DFT results

Within GGA-PBEsol, Cd₂PbSiBi₄ (No. 121) is found to have a density of states within about 0.2 eV of the Fermi level of 0.341 states/eV per atom.